Simulation summary

Calculations on the ligand transfer F* + Al(C2H5)3 → C2H5* + AlF(C2H5)2, which hands C2H5 to a top Ga atom (originally bonded to 3 F and 2 O) on β-Ga2O3(010) slab with a fluorinated surface holding 11.6 F per nm² (cell area 1.37 nm²) with RPBE//r²SCAN+rVV10 (remark: not checked against measurements; the surface is metastable, as it has a lower form) yield an energy of the separated products relative to the separated reactants of -1.51 eV, a reaction energy from the separated reactants to the adsorbed products, before desorption of -1.46 eV and an energy change on desorption of the gaseous product of -0.05 eV. Calculations on CH3CHCH2 adsorbed on Si-terminated NiSi2(111) with detailed balance with unit sticking on r²SCAN+rVV10//rev-vdW-DF2 (remark: the same calculation in rev-vdW-DF2 missed its lab check on binding energies) yield a log10 k_des (s⁻¹) at 200 °C of 5.5, a log10 k_des (s⁻¹) at 300 °C of 7.6 and a log10 k_des (s⁻¹) at 400 °C of 9.1. Calculations on gaseous MnS (name: manganese monosulfide) with ωB97X-D3(BJ) yield an interatomic distance d(Mn-S) of 2.042 angstrom. Calculations on the complex formed by an O atom occupying a N lattice site and a B atom occupying an Al lattice site (ON–BAl) in wurtzite aluminum nitride (space group P6_3mc) (energetically preferred configuration in each charge state) with DFT-r2SCAN (remark: not checked against measurements) yield an algebraically smallest eigenvalue of Pij, the elastic dipole tensor, in the 0 charge state (positive if the crystal expands) of -13.0 eV, a middle principal value of the elastic dipole tensor Pij at q = 0 (positive = expands the crystal) of -11.0 eV and a maximum eigenvalue of the elastic dipole tensor Pij for q = 0 (positive = expansive) of 2.4 eV. Calculations on the InF(NH2)⁻ + F dissociation channel of electron attachment to an isolated InF2(NH2) molecule with CCSD(T)//ωB97X-D3(BJ) (remark: not checked against measurements) yield a thermochemical reaction threshold ΔE(0 K) of 2.24 eV. Calculations on an inhibitor layer of trimethoxy(propyl)silane (bound by Si(nPr)(OMe)3 + H* → SiC5H13O2* + CH4O) on hydroxylated monoclinic ZrO2(-111), with 4.5 bridging OH per nm² (1.33 nm² cell) with ωB97M-V//r²SCAN+rVV10 (remark: r2SCAN+rVV10 missed its lab check on layers' densities and losses; sensitive to the site) yield a mean reaction energy of the molecules added between 0 and 0.8 per nm² of -1.89 eV, a mean reaction energy of the molecules added between 0.8 and 1.5 per nm² of -1.98 eV, a mean reaction energy of the molecules added between 1.5 and 2.3 per nm² of -2.01 eV and a mean reaction energy of the molecules added between 2.3 and 3 per nm² of 0.22 eV. With DFT-r2SCAN, we obtain for cleavage fracture on (11-22) planes in TaN (tantalum nitride) (space group P-6m2) (WC structure, interlayer spacing of 1.03 Å at the cut, mixed Ta/N termination on both faces) a rigid decohesion energy at an opening of 1.05 Å of 5.002 J/m2, a rigid decohesion energy at an opening of 1.4 Å of 6.040 J/m2, a rigid decohesion energy at an opening of 1.9 Å of 6.708 J/m2, a rigid decohesion energy at an opening of 2.6 Å of 7.111 J/m2, a rigid decohesion energy at an opening of 3.6 Å of 7.381 J/m2 and an unrelaxed W_sep at large separation of 7.530 J/m2. Calculations on the reaction P=O + NH3 → P(NH2)-OH of one molecule with one P=O bond in Si28B6P4O75 model of BPSG with three B and two P for every 14 Si (at one 1.45 Å bond picked for a low transition state, with the attacked P bonded to O at 1.45, O at 1.56, O at 1.57 and O at 1.58 Å, and the double bond's O to P at 1.45 Å, the 1st of 2 such) with rev-vdW-DF2 on r²SCAN+rVV10 geometries (remark: barely checked against measurements; the glass is a bond-switching model; probably about 0.2 eV too low, to judge by coupled cluster on molecules) yield a reaction barrier measured from the free molecule and the empty glass of 0.86 eV and an Ea (from the molecule's lowest state next to the bond) of 1.33 eV. With PBE0-D3(BJ)/SMD//B3LYP-D4, we obtain for the aqueous-phase hydrolysis of the Si-O linkage by H3O⁺ in the Si(OSiH3)(OH)2-OSiH3 cluster representing SiO2 (microsolvated by 3 additional waters, etchant at 1 mol L⁻¹, second alternative to the lowest-energy path found, associative mechanism) (remark: this method missed its lab check; probably too high, as the hydronium must stay beside the bond) an activation free energy at 25 °C (largest rise from the reactants or any earlier minimum) of 96.4 kJ mol⁻¹. With r²SCAN+rVV10, we obtain for the reaction WCl4* → WCl3* + Cl* (further dissociation; following WCl5 → WCl4* + Cl*; the grafted W is bonded to four Ru of the surface) on pristine Ru(0001) surface (surface supercell of 1.01 nm²) (remark: not checked against measurements) a reverse activation barrier Ea(rev) of 0.21 eV. With HSE06 + Boltzmann transport with a constant mean free path, we obtain for Be5Pd (space group F-43m) (after r2SCAN structural relaxation) (remark: not checked against measurements) a transverse orbital magnetoresistance ratio averaged over three axes for field times mean free path of 100 T nm of 0.92 %, a transverse orbital magnetoresistance ratio averaged over three axes for field times mean free path of 1000 T nm of 67 %, an orbital contribution to the longitudinal magnetoresistance at Bλ = 100 T nm, averaged over x, y and z of 0.18 % and an orbital contribution to the longitudinal magnetoresistance at Bλ = 1000 T nm, averaged over x, y and z of 3.8 %. Calculations on a La atom occupying a Ti lattice site (LaTi) in TiSi2 (titanium disilicide) (space group Fddd) with DFT-r2SCAN yield a q_Bader(La) of 1.05 e, a local magnetic moment on La of 0.0 μ_B, a relaxation volume of 25.8 Å3, a shortest La-Si interatomic distance of 2.75 angstrom and a shortest La-Ti interatomic distance of 3.11 angstrom. With DFT-PBEsol, we obtain for the Σ19 (532)[-111] symmetric tilt grain boundary in diamond-cubic Ge (remark: not checked against measurements; a lower structure may exist; the cut leaves faces that lie above the crystal's plain ones; may depend on the cell's size) an interfacial work of separation of 1.63 J/m2. With G0W0@r²SCAN + r²SCAN relaxation energies, we obtain for a Pb atom occupying a Ti lattice site (PbTi) in rutile (titanium dioxide) (remark: spin-orbit coupling matters here, and is left out; the host's gap is unsure; the carriers probably lie mostly on the host's atoms; not converged with the cell's size; not checked against measurements) a (0/-2) charge transition level above the VBM of 2.49 eV. With r²SCAN+rVV10//rev-vdW-DF2, we obtain for the Pt(CH3)(CO)* → Pt(CH3)* + CO* reaction on silicon-terminated PtSi(011) (axes b < a < c) (remark: this method puts whole depositions too far uphill; a pose with a barely broken bond is lower) a ΔEr (each adsorbed species calculated separately) of 0.76 eV. With r²SCAN+rVV10, we obtain for the reaction SiH3CH3(g) → SiH2CH3* + H* (dissociative adsorption) at the two atoms of one dimer (bare Si and bare Si) on clean Si(001)-2×1, with one Sn atom just under the site (2.36 nm² cell) a ZPE(TS) − ZPE(adsorbed state) of -0.02 eV, a difference in zero-point energy between the transition state and the separated reactants of 0.01 eV, a zero-point energy correction to the adsorption energy before reaction of 0.02 eV and a ΔZPE of reaction (separated reactants → product) of 0.04 eV.